Calculated properties

| Formula | Symmetry | System | Functional | Remark | Result |
|---|---|---|---|---|---|
| In-Zn-O in the amorphous phase (In:Zn at. ratio 5:1) | - | O atom (of a hydroxyl; neighbours In at 2.27 Å (which has 5 O), In at 2.39 Å (6 O), In at 2.43 Å (6 O); H at 0.976 Å; 0.98 Å from the defect) at interstitial H (charge +1; as a hydroxyl; nearest metals In at 2.4 Å, In at 2.5 Å, In at 2.6 Å, In at 2.8 Å and In at 3.3 Å), 1 eV broadening applied, energy calibrant: measured ZnO peak | r2SCAN with half a core hole | not checked against measurements; a learned potential made the glass | O K-edge absorption cross section at the 1st of 2 peaks 0.77 Mb; absolute height of the 2nd of 2 peaks in the oxygen K-edge absorption spectrum 1.33 Mb |
| reaction of W(C6H6)2 gas with 6 O2 gas to form solid tungsten, 12 CO(g) and 6 H2(g) | - | - | CCSD(T) with measured sublimation enthalpies | - | ΔH_rxn(298 K) -17.99 eV |
| monoclinic ZrO2 | P21/c | Sr on Zr's site next to Ta on Zr's site, in its lowest form at each charge | hybrid DFT (HSE06) | the supercell may bias an open shell's anisotropy; not checked against measurements | lowest eigenvalue of the elastic dipole tensor in charge state -2, with the Fermi level at the VBM (positive for lattice expansion) 6.3 eV; P_2 (principal elastic dipole components ordered P_1 ≤ P_2 ≤ P_3, positive = expansive), q = -2, E_F = E_VBM 13.6 eV; elastic dipole tensor, max. principal value (q = -2, E_F at VBM, > 0 for expansion) 20.8 eV |
| clean Au(100) surface after uptake of 8.9 H atoms/nm² | - | removal of one surface atom as AuH(g), 1.34 nm² slab cell | RPBE//r2SCAN+rVV10 | not checked against measurements; an upper bound | removal energy of the most easily removed site found, with surface species providing any ligands 1.27 eV |
| hydroxylated rutile SnO2(110) with 4.7 terminal and 4.7 bridging OH groups per nm² | - | reaction O-H* + SnMe4 → O-SnMe3* + CH4 (first ligand exchange), in-plane supercell area 1.29 nm² | HSE06-D3(BJ)//r2SCAN+rVV10 | r2SCAN+rVV10 missed its lab check on barriers; sensitive to the slab's thickness | activation barrier from the adsorbed state 1.25 eV; energy of the transition state above the separated reactants 0.70 eV; ΔE‡_rev (adsorbed products) 2.06 eV; overall kinetic barrier for reaction and desorption (largest cumulative climb between any state and a later one) 1.25 eV |
| Ni(CH3C(O)CHC(CH2)O)(acac) adsorbed on Ni/Si-terminated NiSi(010) (axes b < a < c) | - | acac: acetylacetonate | rev-vdW-DF2 | - | net charge of the adsorbed species by Bader analysis -2.07 e; ΔΦ upon adsorption (1 adsorbate per 1.73 nm²) -1.16 eV; highest-frequency harmonic mode of the adsorbate 3097 cm⁻¹ |
| Ni(iPr-amd)2 adsorbed on Al-terminated Ni2Al3(10-11) | - | iPr-amd: N,N'-diisopropylacetamidinate | rev-vdW-DF2 | this method missed its lab check on binding energies; some starts fell apart, so it may be short-lived | ΔG_ads (harmonic approximation, 200 °C, 10 Pa) -3.37 eV; ΔG_ads (harmonic approximation, 300 °C, 10 Pa) -2.99 eV; ΔG_ads (harmonic approximation, 400 °C, 10 Pa) -2.61 eV |
| reaction Zr(N(CH3)2)2* → Zr(CH3NCH2)(N(CH3)2)* + H* on Al-terminated D023-ZrAl3(110) | - | - | harmonic transition-state theory on RPBE//rev-vdW-DF2 | the barrier may be too low, as DFT didn't follow the whole path | log10 of the forward rate constant in s⁻¹ at 200 °C 7.6; log10 of the forward rate constant in s⁻¹ at 300 °C 8.5; log10 of the forward rate constant in s⁻¹ at 400 °C 9.1; log10 of the reverse rate constant in s⁻¹ at 300 °C, per site at unit coverages 9.6 |
| reaction Rh(Me-amd)(CO)2* → Rh(CO)2* + Me-amd* on Rh(111) precovered with 7.6 CO per nm² | - | 1.57 nm² cell, Me-amd: N,N'-dimethylacetamidinate | rev-vdW-DF2 | this method missed its lab check on clean surfaces' barriers; it binds differently on the clean surface | TS energy shift, covered minus clean surface, gas-referenced 1.08 eV |
| solid Mg(tmeda)(hfac)2 | - | molecular solid crystallizing in C2/c, primitive cell containing 2 formula units | r2SCAN+rVV10//rev-vdW-DF2 | the same calculation in rev-vdW-DF2 missed its lab check on differences between like compounds | ΔH_sub(298 K) 135.0 kJ mol⁻¹ |
| inward migration of H at the RuAl(100) surface with Al termination | - | 9.8 H/nm² adlayer (7/cell), weakest-bound atom, subsurface ≤ 2.15 Å deep → 2.15–4.3 Å deep, most stable site of each range, rest on the surface | r2SCAN+rVV10 on rescaled rev-vdW-DF2 geometries | not checked against measurements; not the effective barrier, as the route passes a lower minimum that would trap the atom | E_TS − E_IS without zero-point energy 0.22 eV |
| one gallium atom on an unsupported 1H-MoTe2 monolayer with a pair of tellurium vacancies stacked directly above one another in the two faces | - | at its landing site | r2SCAN+rVV10 | - | Bader charge of Ga 0.24 e; Hirshfeld-partitioned spin magnetization on Ga 0.03 μ_B; total magnetic moment 1 μ_B; closest Ga–Mo distance 2.96 Å |
| In-Ga-Zn oxide (amorphous, 3:1:1 metal atomic ratio) | - | In atom (bonded to 4 O and 1 H; to 5 O without the defect; 1.77 Å from the defect) at an O vacancy holding one H (charge -1; as H on metal; the missing O was bonded to 2 In and 2 Zn; nearest metals Zn at 1.7 Å, In at 1.9 Å, Zn at 2.2 Å, In at 2.4 Å and Zn at 3.3 Å) | DFT (r2SCAN) | such values missed their lab check, which had only other elements; a learned potential made the glass; it may ionize in a larger cell; metals trap two of the electrons, and in HSE06 such forms are almost never as stable as charge +1 | ¹¹⁵In NQCC (C_Q) 218 MHz; EFG asymmetry parameter η 0.61 |
| adsorbed SiH4 on the Si-terminated CoSi2(111) slab with a preadsorbed iPr-dad coverage of 0.7 nm⁻² | - | 1.49 nm² cell, iPr-dad: 1,4-diisopropyl-1,4-diazabutadiene | r2SCAN+rVV10//rev-vdW-DF2 | the same calculation in rev-vdW-DF2 missed its lab check on clean surfaces | adsorption energy E_ads (negative = bound) -0.26 eV |
| hexagonal NbSi2 | P6_222, hexagonal | Cr diffusion via vacancies, substituting for Nb, as a complex with a vacant Nb site | DFT (r2SCAN) | - | chromium Bader net charge in the minimum-energy state 0.53 e; local magnetic moment on Cr in the most stable configuration 0.66 μ_B; ground-state relaxation volume -12.8 Å³; shortest Cr-Si distance in the lowest-energy state 2.51 Å; shortest Cr-Nb distance in the lowest-energy state 3.22 Å |
| amorphous In-Zn oxide (In:Zn = 1:2) | - | O atom (bonded to 3 In and 1 Zn; 3.93 Å from the defect) at an O vacancy holding two H (charge +2; as one H on metal and a hydroxyl; the missing O was bonded to 1 In and 3 Zn; nearest metals Zn at 1.9 Å, Zn at 2.0 Å, In at 2.2 Å, Zn at 2.2 Å and Zn at 2.8 Å) | HSE06 on r2SCAN geometries | such values missed their lab check; a learned potential made the glass; the sign means little, as η is near 1 | ¹⁷O quadrupolar coupling constant C_Q 2.76 MHz |